First-principles data

SevenNet-0 (machine-learned potential) gives CaSnTa2O7 [Imma, orthorhombic] (remark: doubtful: the cell and its end members may not have kept one structure) a mixing energy relative to Ca2Ta2O7 and Sn2Ta2O7 in the Fd-3m structure of -3.916 meV atom⁻¹.